Simulation summary

diamond cubic Si (Fd-3m), Au on Si's site next to interstitial C, net spin 1 μB at charge 0 and 0 μB at charge -1 by r²SCAN (remark: the spin is unsure; the same atoms are lower as another defect; may be a broken-symmetry spin state; such values missed their lab check) → relaxation energy (charge 0, from the geometry of charge -1) 0.06 eV, Huang Rhys factor (charge 0, from the geometry of charge -1) 2.8, effective phonon energy (charge 0, along the 0/-1 configuration coordinate) 21 meV, relaxation energy (charge -1, from the geometry of charge 0) 0.06 eV, Huang Rhys factor (charge -1, from the geometry of charge 0) 2.9, effective phonon energy (charge -1, along the 0/-1 configuration coordinate) 22 meV
AlN, P substituting for Al (P_Al), net spin 0 μB at charge 0 and 1 μB at charge -1 by HISS (remark: one charge is never the lowest (negative U); such values missed their lab check) → relaxation energy (charge 0, from the geometry of charge -1) 2.22 eV, Huang Rhys factor (charge 0, from the geometry of charge -1) 32, effective phonon energy (charge 0, along the 0/-1 configuration coordinate) 66 meV, relaxation energy (charge -1, from the geometry of charge 0) 1.72 eV, Huang Rhys factor (charge -1, from the geometry of charge 0) 41, effective phonon energy (charge -1, along the 0/-1 configuration coordinate) 38 meV